{"compound": "Hf2WIn", "space_group": "P4/mmm", "method": "vdW-DF3-opt2", "enthalpy of formation [eV atom⁻¹]": -0.1}
{"compound": "AuIn", "space_group": "Pnma, No. 62", "method": "rMS-RPBEl", "enthalpy of formation [eV atom⁻¹]": -0.2, "experiment": "AuIn (phase not stated): formation enthalpy -10.8 kcal/mol (298.15 K)"}
{"compound": "NbV2Si", "space_group": "Ama2, No. 40", "method": "PBEsol", "enthalpy of formation [eV atom⁻¹]": -0.4}
{"compound": "Be2Hg2Zn3Te7", "space_group": "R3m", "method": "PET-OMat-S (machine-learned potential)", "enthalpy of formation [eV atom⁻¹]": -0.3}
{"compound": "CsAuCdSe2", "space_group": "Cmme, No. 67", "method": "PET-OMAD-S (machine-learned potential)", "enthalpy of formation [eV atom⁻¹]": -0.7}
{"compound": "Cd2Zn2SSe3", "space_group": "Amm2, No. 38", "method": "LDA", "remark": "doubtful: it includes the strain energy of another functional's geometry", "enthalpy of formation [eV atom⁻¹]": -0.6}
{"compound": "MgPt2Si2", "space_group": "C2/m", "method": "WC", "enthalpy of formation [eV atom⁻¹]": -0.7}
{"compound": "HfPdNiGa", "space_group": "F-43m", "method": "MACE-MPA-0 (machine-learned potential)", "enthalpy of formation [eV atom⁻¹]": -0.6}
{"compound": "Ti5MoCo4", "space_group": "P4/mmm, No. 123", "method": "LDA", "remark": "doubtful: it includes the strain energy of another functional's geometry", "enthalpy of formation [eV atom⁻¹]": -0.3}
{"compound": "ZnSb2", "space_group": "Pna2_1, No. 33", "method": "r²SCAN+rVV10", "enthalpy of formation [eV atom⁻¹]": 0.0}
{"compound": "PdCd2Ga", "space_group": "Fmmm, No. 69", "method": "LDA", "remark": "doubtful: it includes the strain energy of another functional's geometry", "enthalpy of formation [eV atom⁻¹]": -0.2}
{"compound": "Hf4TaNbC6", "space_group": "C2/m, No. 12", "method": "PBEsol", "enthalpy of formation [eV atom⁻¹]": -0.9}